{"compound": "cubic NiGaSn", "space_group": "F4̄3m", "system": "In(Ga), substitution level 1/8", "method": "r2SCAN", "near-Fermi-level density of states (DOS, window half-width ≈ 0.4 eV) [states/eV per atom]": 0.336}
{"compound": "LiGaS2", "space_group": "I-42d", "method": "HSEsol", "conduction-band effective mass [m0]": 0.36}
{"compound": "rhombohedral Ba₃Cr₂O₈ (barium chromate(V))", "space_group": "R3̄m", "method": "HSE06", "maximum site-projected spin moment [μB]": 1.018}
{"compound": "Ra2SrPtO6", "space_group": "Fm-3m, cubic", "system": "Y-on-Ra substitution, 1 in 8", "method": "optB86b-vdW", "near-Fermi-level density of states (DOS, window half-width ≈ 0.4 eV) [states/eV per atom]": 0.631}
{"compound": "tetragonal SrIr₄Ga₂Ge₄", "space_group": "I4̄2m", "method": "SevenNet-0 (machine-learned potential)", "cell volume per atom [Å³ per atom]": 19}
{"compound": "tetragonal Ba₂Sr₂P₂O", "space_group": "I4/mmm", "method": "optB88-vdW", "computed energy band gap [eV]": 0.7}
{"compound": "rhombohedral Sb₂Se₂Te", "space_group": "R3̄m", "method": "GW (G₀W₀@r2SCAN)", "computed largest E_g near the Fermi energy [eV]": 0.659, "computed energy gap between occupied and unoccupied states [eV]": 0.659}
{"compound": "Li4SeO5", "space_group": "C2/c", "system": "(001) surface, 7.8 Å film", "method": "TASK", "E_vac − E_VBM [eV]": 5.6}
{"compound": "hexagonal tripotassium bismuthide", "space_group": "P6₃/mmc", "system": "S(Bi), substitution level 1/6", "method": "HSE06", "remark": "doubtful", "total spin moment per cell [μB]": 0.993}
{"compound": "Ba3Al2GeSi", "space_group": "Imm2", "system": "(100) surface, 10.7 Å film", "method": "LDA", "electron work function [eV]": 2.4}
{"compound": "orthorhombic Ca₂Pt₃NiGe₄", "space_group": "C222", "system": "Pb(Ge) (site 2 of 3), substitution level 1/12", "method": "PET-OMat-S (machine-learned potential)", "energy of substitution [eV]": 1.2}
{"compound": "A15 Ta3Au", "space_group": "Pm-3n", "system": "Ru substituting for Au, 1 in 8", "method": "r2SCAN+SOC", "near-Fermi-level density of states (DOS, window half-width ≈ 0.4 eV) [states/eV per atom]": 0.954}